Ta₂MoGa [P4/mmm], (110) surface, 4.7 Å film | GGA-PBEsol | average DOS within approximately ±0.2 eV of the Fermi level: 0.820 states/eV per atom
V₂WSi₆ [C222], (001) surface, 19.1 Å film | OFR2 | average DOS within approximately ±0.2 eV of the Fermi level: 0.644 states/eV per atom